First-principles data

* As4SOSe4 (space group Cm): r²SCAN+D3(BJ) theoretical density 4.770 g/cc, mean NN distance 2.274 Å, lattice constant a 14.01 Å, cell length b 3.610 Å, c 9.249 Å, ∠(a, c) of the conventional cell 98.91 °
* Ti3N4 (space group Pnma): HSE06 theoretical minimum direct band gap 1.028 eV
* SrAuF5 (space group P-1): HSE06 B0 17 GPa
* Ga3AlP4 (space group P-4m2), biaxially strained by -1.5% in the (001) plane: r²SCAN theoretical energy band gap 1.7 eV
* Au4AgIn (space group C2/m), uniaxial [001] strain of -1.6%: vdW-DF3-opt1 N(E) within ~0.2 eV of EF 0.300 states/eV per atom
* WTiS2Se2 (space group P3m1): mBEEF (remark: doubtful: it includes the strain energy of another functional's geometry) formation enthalpy -0.8 eV atom⁻¹
* Au3Rh (space group Pm-3m): GGA-PBEsol B0 197 GPa
* TaWMoSi6 (space group Fmm2): GGA-PBEsol Debye temperature from elastic constants 612.0 K
* Cs2PtH4 (space group I4/mmm): PET-MAD-S 1.6 (machine-learned potential) (remark: without LO-TO splitting) highest phonon wavenumber at q = 0 (without LO–TO splitting) 2041 cm^-1
* Ba2AgCuTe2F2 (space group P-4m2), P = 2 GPa: GGA-PBEsol mean atomic volume 22 Å^3/atom
* TlScF6 (space group R-3): r²SCAN (remark: doubtful: it relaxed to a cell whose proportions differ from the given one's by over 8%) theoretical energy band gap 4.7 eV
* ditungsten nitride (space group P63/mmc), biaxially strained by +0.8% in the (0001) plane: PET-OMAD-S (machine-learned potential) mean atomic volume 12 Å^3/atom
* 8H-silicon carbide, (0001) in-plane biaxial strain of +1%, no out-of-plane cell relaxation: r²SCAN mean NN distance 1.893 Å, min. Si–1NN distance 1.891 Å, longest Si bond length in the first coordination shell 1.902 Å
* Ti6O (space group P-31m), (11-20) in-plane biaxial strain of +2%, no out-of-plane cell relaxation: SevenNet-l3i5 (machine-learned potential) strain energy Es 11.19 meV/atom, average in-plane stress (tensile positive) 5.452 GPa
* Zn3Se2Te (space group P3m1): GGA-PBEsol mean atomic volume 24 Å^3/atom
* LaCuSi (space group P63/mmc): HSE06 formation enthalpy -0.7 eV atom⁻¹
* VTaNbC3 (space group C2): MACE-MPA-0 (machine-learned potential) mean atomic volume 11 Å^3/atom
* Ge4Sn2S4TeSe (space group Cm): r²SCAN (remark: doubtful: it relaxed to a cell whose proportions differ from the given one's by over 8%) harmonic average of the effective mass of holes over crystal directions 0.429 m0, G_VRH 16.83 GPa, polycrystalline Young's modulus (Hill) 41.92 GPa, ω_max(Γ) of the simulation cell 265.6 cm^-1, mixing energy relative to Ge2SnS2Se and Ge2SnS2Te in the P3m1 structure 0.077 meV/atom, Poisson's ratio (Hill) 0.246
* Sc2GaAlN4 (space group P4/mmm), P = 2.5 GPa: M08-HX theoretical energy band gap 4.8 eV
* ScAgSSe (space group Cm): WC theoretical minimum direct band gap 1.374 eV
* BaCaBiF (space group P4/nmm): GGA-PBEsol B0 33 GPa
* strontium aluminosilicate (space group P-3): GGA-PBEsol formation enthalpy -3.1 eV atom⁻¹
* Be2Zn3S2Te3 (space group R3m): PBE0+SOC mean atomic volume 23 Å^3/atom
* Mg2CdZn2O5 (space group R-3m), uniaxial strain ∥ [1-100]: +1.5%, transverse dimensions constant: GGA-PBEsol strain energy Es 1.735 meV/atom, uniaxial tensile stress (negative in compression) 3.941 GPa